Calculated properties

1. 2×1-reconstructed Si0.5Ge0.5(100) surface, one F per dimer atom, etch step (*Si)2(*SiF)GeF + HF(g) → (*Si)(*SiF)GeF2 + *SiH (HF breaking the Ge-Si back bond), initial bond lengths at one Ge site: Ge–F 1.74 Å, Ge–Si 2.40, 2.41, 2.46 Å, cell area 1.22 nm²: RPBE//r2SCAN+rVV10 (remark: r2SCAN+rVV10 missed its lab check on barriers; one random arrangement of the alloy) activation barrier (from the adsorbed state) 1.74 eV, transition-state energy (relative to the separated reactants) 1.63 eV, reverse barrier 1.17 eV
2. amorphous Si3N4 with 4.3 NH2 and 4.3 NH per nm², reaction NH2* + pyrrole → NC4H4* + NH3, 1.16 nm² cell: ωB97M-V//r2SCAN+rVV10 (remark: r2SCAN+rVV10 missed its lab check on barriers; its edge-sharing tetrahedra may be unusually reactive; one patch of a glass that a learned potential made; the slab has a lower form) activation barrier (from the adsorbed state) 1.60 eV, transition-state energy (relative to the separated reactants) 0.80 eV
3. bare TiN(100), reaction IiPr → C9H15N2* + H* (by C-H scission, with the H going to the surface's N; IiPr = 1,3-diisopropylimidazol-2-ylidene), 1.16 nm² cell: r2SCAN+rVV10 (remark: this method missed its lab check on barriers; crowded by its periodic images) activation barrier (from the adsorbed state) 1.11 eV, transition-state energy (relative to the separated reactants) -0.67 eV
4. dimerized Ge(100)-(2×1) with one terminal Ge-F bond per dimer atom, etch step (*Ge)2(*GeF)GeF + HF(g) → (*Ge)(*GeF)GeF2 + *GeH (HF breaking the Ge-Ge back bond), cell area 1.28 nm²: RPBE//r2SCAN+rVV10 (remark: r2SCAN+rVV10 missed its lab check on barriers) activation barrier (from the adsorbed state) 1.67 eV, transition-state energy (relative to the separated reactants) 1.53 eV, reverse barrier 0.92 eV
5. bilayer-stepped 4H-SiC(000-1), otherwise H-saturated, reaction SiCl4(g) → SiCl3* + Cl* (dissociative adsorption) at two neighbouring atoms of a step's edge (bare Si and bare Si), 2.62 nm² supercell: r2SCAN+rVV10 (remark: this method missed its lab check on barriers; a spin crossing wasn't calculated; its electronic state is in doubt) activation barrier (from the adsorbed state) 0.49 eV, reverse barrier 3.13 eV, overall barrier (largest rise from any state to a later one) 0.49 eV
6. amorphous SiO2 with 4.1×10¹⁴ OH/cm², reaction O-H* + Si(OMe)4 → O-Si(OMe)3* + MeOH (first ligand exchange), 1.45 nm² supercell: rev-vdW-DF2//r2SCAN+rVV10 (remark: r2SCAN+rVV10 missed its lab check on barriers; a higher saddle may lie on the way; one patch of a glass that a learned potential made) activation barrier (from the adsorbed state) 1.32 eV, transition-state energy (relative to the separated reactants) 0.09 eV, reverse barrier (from the adsorbed products) 0.83 eV
7. defective α-AlF3(01-12) surface with one AlF3 added as an ad-unit, ligand transfer F* + SiCl4 → Cl* + SiFCl3, which hands Cl to the added Al atom (originally bonded to 5 F), 1.92 nm² supercell: rev-vdW-DF2//r2SCAN+rVV10 (remark: r2SCAN+rVV10 missed its lab check on barriers; a higher saddle may lie on the way; the barrier may be largely the molecule's release from another site) activation barrier (from the adsorbed state) 1.20 eV, transition-state energy (relative to the separated reactants) 0.67 eV, reverse barrier (from the adsorbed products) 1.01 eV
8. otherwise H-covered Si(001)-2×1, reaction Si2H6(g) → SiH3* + SiH3* (dissociative adsorption; SiH3 goes to the As atom and SiH3 to the Si atom) at the two atoms of one dimer (bare Si and bare As), 2.36 nm² cell: HSE06-D3(BJ)//r2SCAN+rVV10 with a CCSD(T) cluster correction (remark: r2SCAN+rVV10 missed its lab check on barriers) activation barrier (from the adsorbed state) 0.64 eV, transition-state energy (relative to the separated reactants) 0.23 eV, overall barrier (largest rise from any state to a later one) 0.64 eV
9. Si(100)(2×1)-H, one H atop each dimer atom, etch step (*Si)2(*SiH)SiCl + HCl(g) → (*Si)(*SiH)SiCl2 + *SiH (HCl breaking the Si-Si back bond), 1.18 nm² supercell: ωB97M-V//r2SCAN+rVV10 (remark: r2SCAN+rVV10 missed its lab check on barriers; other bonds change too) activation barrier (from the adsorbed state) 1.71 eV, transition-state energy (relative to the separated reactants) 1.52 eV, reverse barrier 1.73 eV, overall barrier (largest rise from any state to a later one) 1.71 eV
10. amorphous Al2O3 with 7.2 OH per 100 Å² of surface, reaction AsH3 → AsH2* + H*, surface cell area 1.11 nm²: optB88-vdW//r2SCAN+rVV10 (remark: r2SCAN+rVV10 missed its lab check on barriers; one patch of a glass that a learned potential made; the slab has a lower form) activation barrier (from the adsorbed state) 1.88 eV, transition-state energy (relative to the separated reactants) 1.46 eV
11. otherwise clean Si(001)-(2×1) with one subsurface Ga atom directly below the reaction site, reaction H* + H* → H2(g) (recombinative desorption) at the two atoms of one dimer (Si-H and Si-H), 2.36 nm² supercell: r2SCAN+rVV10 (remark: this method missed its lab check on barriers) activation barrier 2.53 eV, reverse barrier (from the adsorbed products) 0.53 eV
12. AlN(0001), with NH2 on three in four of the top Al atoms and NH3 on the rest, reaction N-H* + Ru(EtCp)(dmpd) → N-Ru(dmpd)* + EtCpH (Ru(EtCp)(dmpd) = (2,4-dimethylpentadienyl)(ethylcyclopentadienyl)ruthenium), 1.00 nm² cell: rev-vdW-DF2//r2SCAN+rVV10 (remark: r2SCAN+rVV10 missed its lab check on barriers; crowded by its periodic images; the polar slab has an unscreened field) activation barrier (from the adsorbed state) 3.21 eV, transition-state energy (relative to the separated reactants) 2.51 eV